## P21/c ZrO₂ with 6.25% of the cations replaced by Nd, charge-balanced by O vacancies at 1.56% site concentration, epitaxial constraint: polar phase (111), biaxial strain +2%, orientation of lowest energy for this phase, 1 SQS, Zr₃₀Nd₂O₆₃
r²SCAN+rVV10 results
average dynamical charge of Nd, Born (transverse): 4.18 e
average dynamical charge of Zr, Born (transverse): 5.29 e
average dynamical charge of O, Born (transverse): -2.65 e